crystal & space group & system & method & remark & result & observed \\
\hline
Al$_2$B$_2$N$_3$P & #187 & - & HSEsol & - & calculated band gap 0.72 eV & - \\
1T-SnSSe & - & - & rSCAN & doubtful: it includes the strain energy of another functional's geometry & formation energy -0.43 eV per atom & - \\
Pb$_2$HfTiO$_6$ & #99 & - & GGA-PBEsol & doubtful & electron effective mass 0.80 electron masses & - \\
Pb4SSe3 & Pmm2 & - & rev-vdW-DF2 & - & density 7.952 g/cm³; mean distance to the nearest neighbour 3.029 Å; lattice constant a 4.319 Å; lattice constant b 12.27 Å; lattice constant c 4.325 Å; mean distance from the Pb site to its 3 nearest neighbours 3.038 Å & - \\
Sr$_2$ScNbO$_6$ & #123 & - & GGA-PBE & - & volume 13.7 Å³ per atom & - \\
RbLiTa$_2$O$_6$ & #225 & - & HSE06@PBE & - & calculated band gap 3.99 eV & - \\
Ta$_3$W$_2$C$_5$ & #166 & - & WC & - & calculated band gap 0.00 eV & - \\
VNbO$_4$ & #113 & - & r2SCAN+rVV10 & - & density of states within about 0.4 eV of the Fermi level 0.204 states/eV per atom; spin polarisation near the Fermi level 96.00 %; largest spin moment on one atom 1.711 μB & - \\
CrBr2 & C2/m & at 6 GPa & DFT-LDA & not the ground state; doubtful & calculated band gap 0.00 eV & - \\
CaMnBi$_2$ & #129 & [110], [001] shear strain component = +4.5% & GGA-PBE & not the ground state & calculated band gap 0.00 eV & unstrained CaMnBi2 (P4/nmm): band gap = 0 eV (a metal, no gap) \\
TiV$_2$ & #227 & +0.75% [111] uniaxial strain & optB88-vdW & - & density of states within about 0.2 eV of the Fermi level 2.529 states/eV per atom & - \\
ordered Ga$_{0.5}$Al$_{0.5}$Te & - & freestanding sheet, ε$_{biax}$ = -1.6% in plane & GGA-PBEsol & - & calculated smallest direct gap 2.349 eV & - \\
Li4Mg2SiGeO8 & Pm & - & GGA-PBEsol & doubtful & hole mass (harmonic mean over directions) 2.958 m_e & - \\
Li$_2$FeNiO$_4$ & #119 & - & SevenNet-0 (machine-learned potential) & - & lowest optical phonon at the zone centre (negative if imaginary) 127.2 cm⁻¹ & - \\
HfSnS$_4$ & #164 & - & PBE+D3(BJ) & - & volume 22.0 Å³ per atom & - \\
hexagonal NiSe & #194 & - & GGA-PBE & - & density of states within about 0.2 eV of the Fermi level 0.621 states/eV per atom; mean Fermi velocity 4.467 10⁵ m/s & - \\